Crystal; Symmetry; System; Method; Remark; Result
Cu3AlNi2; P3m1, #156; at the lattice parameters of Ru3AlNi2; r2SCAN+rVV10; -; "DOS near EF (about ±0.2 eV) 0.592 states/eV per atom; spin polarisation near the Fermi level -33.88 %; largest atomic spin magnetic moment 0.890 Bohr magnetons"
In4BAs4Sb; R3m, #160; -; DFT (PBEsol); -; DOS near EF (about ±0.2 eV) 0.035 states/eV per atom
Ti2TaSi3; Pmmm, #47; -; hybrid DFT (HSE06); -; DOS near EF (about ±0.2 eV) 0.458 states/eV per atom
Y3AuNiCuAl3; P-6; -; optB86b-vdW; -; DOS near EF (about ±0.2 eV) 0.739 states/eV per atom
HfTe2; R-3m; -; optB88-vdW; -; DOS near EF (about ±0.2 eV) 0.177 states/eV per atom
Zr2CN; Pmmn, #59; at the lattice parameters of Nb2CN; DFT (r2SCAN); -; DOS near EF (about ±0.2 eV) 0.180 states/eV per atom
TaRuAgNi; Pmmm; -; DFT-LDA; -; "DOS near EF (about ±0.2 eV) 0.226 states/eV per atom; ⟨vF⟩ 3.705 10⁵ m/s"
Hf2V2CN3; P4/mmm; -; DFT (PBEsol); -; "DOS near EF (about ±0.2 eV) 0.636 states/eV per atom; spin polarisation near the Fermi level 25.18 %; Voigt–Reuss–Hill shear modulus 180.5 GPa; VRH-averaged elastic modulus E 444.3 GPa; C11 634.7 GPa; C12 134.5 GPa"
TiTaNbRu3; P3m1, #156; -; DFT (r2SCAN); -; "DOS near EF (about ±0.2 eV) 1.157 states/eV per atom; direction-averaged Drude plasma frequency 4.367 eV; bare in-plane plasma frequency ωp,ab 4.080 eV; bare c-axis plasma frequency ωp,c 4.892 eV; orientationally averaged ρλ figure of merit 8.996 10⁻¹⁶ Ω m²; (ρλ)_ab 9.869 10⁻¹⁶ Ω m²"
PbSTe; P63mc, #186; -; SCAN+rVV10; doubtful; DOS near EF (about ±0.2 eV) 0.720 states/eV per atom
D022 TaPd3; -; -1.5% (001) biaxial strain; hybrid DFT (HSE06); -; "DOS near EF (about ±0.2 eV) 0.257 states/eV per atom; ⟨vF⟩ 7.045 10⁵ m/s; elastic strain energy 7.684 meV atom⁻¹; mean in-plane stress σ∥ (positive = tensile) -5.697 GPa"
WTiS3Te; P3m1; -; rVV10; -; "DOS near EF (about ±0.2 eV) 0.468 states/eV per atom; spin polarisation near the Fermi level 24.89 %; Voigt–Reuss–Hill shear modulus 25.56 GPa; VRH-averaged elastic modulus E 65.71 GPa; C11 159.5 GPa; C12 44.09 GPa"